Simulation summary

When NdAl2Ge2 (11-20) (P-3m1) (film thickness 4.2 Å) is calculated with PBEsol, the mean NN distance is 2.627 Å, the separation of the film's two opposite outermost atomic planes is 2.529 Å and the minimum atomic pair distance r_min is 2.534 Å.
We ran r2SCAN+D3(BJ) on a 2D sheet of HfSnSSe3 (Pm) (thickness 1 layer) and found that its mean NN distance is 2.616 Å, its z_max − z_min of the atomic positions is 3.143 Å, its a-axis length is 3.741 Å and its cell length b is 6.604 Å.
We ran r2SCAN on In3Ga4Ge2 (10-10) (P-62m) (film thickness 6.3 Å) and found that its mean NN distance is 2.761 Å, its separation of the film's two opposite outermost atomic planes is 5.161 Å and its minimum atomic pair distance r_min is 2.558 Å.
When SrRhZn (100) (P4/nmm) (film thickness 4.5 Å) is calculated with r2SCAN, the mean NN distance is 2.588 Å, the separation of the film's two opposite outermost atomic planes is 2.795 Å and the minimum atomic pair distance r_min is 2.485 Å.
When PtGaS (001) (P2_1) (film thickness 8.4 Å) is calculated with r2SCAN, the mean NN distance is 2.355 Å, the separation of the film's two opposite outermost atomic planes is 6.942 Å and the minimum atomic pair distance r_min is 2.287 Å.
When Mn2IrAl (110) (F-43m) (film thickness 4.1 Å) is calculated with r2SCAN, the mean NN distance is 2.576 Å, the separation of the film's two opposite outermost atomic planes is 2.778 Å and the minimum atomic pair distance r_min is 2.528 Å.
When a thin (11-20)-oriented layer of BaAuSn (approximately 12 Å thick, with Ge on the outermost Sn sites) is calculated with PBEsol, the mean NN distance is 2.876 Å, the z_max − z_min of the atomic positions is 9.626 Å and the nearest-neighbor distance between a substituted site and the rest of the film is 2.532 Å.
We ran r2SCAN on Ta2CN (11-20) (P-6m2) (film thickness 7.4 Å) and found that its mean NN distance is 2.121 Å, its separation of the film's two opposite outermost atomic planes is 5.844 Å and its minimum atomic pair distance r_min is 2.014 Å.
We ran PBEsol on the (010) surface of NdY3S6 (P21/m) (3.9 Å film) and found that its mean NN distance is 2.592 Å, its separation of the film's two opposite outermost atomic planes is 3.787 Å and its minimum atomic pair distance r_min is 2.553 Å.
When the (010) surface of Mn6Co5Ga (Cmmm) (6.0 Å film) is calculated with r2SCAN, the mean NN distance is 2.502 Å, the separation of the film's two opposite outermost atomic planes is 4.133 Å and the minimum atomic pair distance r_min is 2.481 Å.
When RaRhF6 (11-20) (R-3m) (film thickness 7.6 Å) is calculated with r2SCAN, the mean NN distance is 2.028 Å, the separation of the film's two opposite outermost atomic planes is 6.471 Å and the minimum atomic pair distance r_min is 1.875 Å.
We ran r2SCAN on the (010) surface of AgCuGeSe3 (Cc) (12.1 Å film) and found that its mean NN distance is 2.396 Å, its separation of the film's two opposite outermost atomic planes is 10.95 Å and its minimum atomic pair distance r_min is 2.314 Å.
When a thin (10-10)-oriented layer of Nb4V2C3 (film thickness ca. 9 Å, Miller–Bravais indices {11-20} in the hexagonal parent, Ta substitution at the outermost Nb positions) is calculated with PBEsol, the mean NN distance is 2.050 Å, the z_max − z_min of the atomic positions is 7.547 Å and the nearest-neighbor distance between a substituted site and the rest of the film is 2.083 Å.
When MgTi5 (11-20) (P-6m2) (film thickness 8.8 Å) is calculated with r2SCAN, the mean NN distance is 2.775 Å, the separation of the film's two opposite outermost atomic planes is 8.018 Å and the minimum atomic pair distance r_min is 2.690 Å.
When the (100) surface of CaPd2In7 (I4/mmm) (9.2 Å film) is calculated with r2SCAN, the mean NN distance is 2.839 Å, the separation of the film's two opposite outermost atomic planes is 7.654 Å and the minimum atomic pair distance r_min is 2.625 Å.
When MgHf4N5 (110) (I4/m) (film thickness 10.0 Å) is calculated with r2SCAN, the mean NN distance is 2.142 Å, the separation of the film's two opposite outermost atomic planes is 8.999 Å and the minimum atomic pair distance r_min is 2.071 Å.
When the (010) surface of Cu2ZnSnSeTe3 (Cm) (4.2 Å film) is calculated with r2SCAN, the mean NN distance is 2.532 Å, the separation of the film's two opposite outermost atomic planes is 4.213 Å and the minimum atomic pair distance r_min is 2.402 Å.
We ran r2SCAN on Sc2Ru3Al (010) (Cmmm) (film thickness 13.1 Å) and found that its mean NN distance is 2.645 Å, its separation of the film's two opposite outermost atomic planes is 11.05 Å and its minimum atomic pair distance r_min is 2.593 Å.
We ran r2SCAN on Y4Ag3Zn (110) (P4/mmm) (film thickness 5.0 Å) and found that its mean NN distance is 2.930 Å, its separation of the film's two opposite outermost atomic planes is 2.589 Å and its minimum atomic pair distance r_min is 2.915 Å.
When SrIrGe3 (100) (I4mm) (film thickness 13.3 Å) is calculated with r2SCAN, the mean NN distance is 2.600 Å, the separation of the film's two opposite outermost atomic planes is 11.36 Å and the minimum atomic pair distance r_min is 2.405 Å.
When Na2Li2IrO4 (001) (C2/m) (film thickness 6.0 Å) is calculated with r2SCAN, the mean NN distance is 1.985 Å, the separation of the film's two opposite outermost atomic planes is 4.349 Å and the minimum atomic pair distance r_min is 1.825 Å.
We ran PBEsol on the (001) surface of La3FeC3 (Cmcm) (13.6 Å film) and found that its mean NN distance is 2.104 Å, its separation of the film's two opposite outermost atomic planes is 10.93 Å and its minimum atomic pair distance r_min is 1.758 Å.
When beta-nickel diarsenide (100) (film thickness 7.1 Å) is calculated with r2SCAN, the mean NN distance is 2.286 Å, the separation of the film's two opposite outermost atomic planes is 6.627 Å and the minimum atomic pair distance r_min is 2.248 Å.
We ran r2SCAN on VPd5 (010) (Cmmm) (film thickness 11.4 Å) and found that its mean NN distance is 2.682 Å, its separation of the film's two opposite outermost atomic planes is 9.550 Å and its minimum atomic pair distance r_min is 2.660 Å.
We ran HSE06 on the (010) surface of YbBr2 (Pnnm) (6.8 Å film) and found that its mean NN distance is 2.799 Å, its separation of the film's two opposite outermost atomic planes is 5.937 Å and its minimum atomic pair distance r_min is 2.791 Å.
We ran r2SCAN on the (001) surface of Nb6Mo5Mn (Immm) (20.2 Å film) and found that its mean NN distance is 2.715 Å, its separation of the film's two opposite outermost atomic planes is 17.94 Å and its minimum atomic pair distance r_min is 2.639 Å.
When LaRuFeSi2 (100) (I-4m2) (film thickness 4.1 Å) is calculated with PBEsol, the mean NN distance is 2.432 Å, the separation of the film's two opposite outermost atomic planes is 2.803 Å and the minimum atomic pair distance r_min is 2.313 Å.
When VCo8 (110) (I4/mmm) (film thickness 20.9 Å) is calculated with PBEsol (remark: doubtful), the mean NN distance is 2.417 Å, the separation of the film's two opposite outermost atomic planes is 19.08 Å and the minimum atomic pair distance r_min is 2.379 Å.
When CdGe2O5 (100) (P-1) (film thickness 9.7 Å) is calculated with HSE06, the mean NN distance is 1.791 Å, the separation of the film's two opposite outermost atomic planes is 9.393 Å and the minimum atomic pair distance r_min is 1.693 Å.
When Al6PAs5 (100) (C2) (film thickness 12.0 Å) is calculated with HSE06, the mean NN distance is 2.409 Å, the separation of the film's two opposite outermost atomic planes is 10.42 Å and the minimum atomic pair distance r_min is 2.345 Å.
We ran HSE06 on a (110) slab of zinc germanium nitride (ZnGeN2) (I-42d) (film thickness 6.4 Å) and found that its mean NN distance is 1.838 Å, its separation of the film's two opposite outermost atomic planes is 5.238 Å and its minimum atomic pair distance r_min is 1.739 Å.
When GaB2P3 (100) (Imm2) (film thickness 8.4 Å) is calculated with HSE06, the mean NN distance is 2.012 Å, the separation of the film's two opposite outermost atomic planes is 7.369 Å and the minimum atomic pair distance r_min is 1.926 Å.